Calculations on Sr2CuP2O8 in C2/m, No. 12 with r²SCAN+U with independent particles and r²SCAN+U's gap yield an IPA optical dielectric constant of 2.94, an abs. coeff. (589 nm) of 0.00 per μm and a theoretical maximum solar cell efficiency for a film 30 nm thick of 2.29 %. With r²SCAN+U with independent particles and r²SCAN+U's gap, we obtain for delafossite FeCuO2 in R-3m, No. 166 an IPA optical dielectric constant of 6.75, an abs. coeff. (589 nm) of 9.93 per μm and a theoretical maximum solar cell efficiency for a film 50 nm thick of 15.5 %.